Computed values

DFT (r2SCAN) predicts that neutral S_{Sn} in a sheet of tin disulfide (calculated in a cell of 36 atoms) has an E_vac − E_CBM of 5.2 eV.
TPSS predicts that the (101) rutile germanium dioxide surface (P4₂/mnm) (t_film = 7.3 Å) has an E_vac − E_CBM of 5.1 eV.
PBE+SOC predicts that the (110) zinc-blende cadmium oxide surface (t_film = 9.0 Å) has an E_vac − E_CBM of 4.8 eV.
DFT (LDA) predicts that the (100) ordered Si₀.₅Ge₀.₅ surface (Pmna) (7.9 Å layer with hydrogen surface passivation) has an E_vac − E_CBM of 3.7 eV.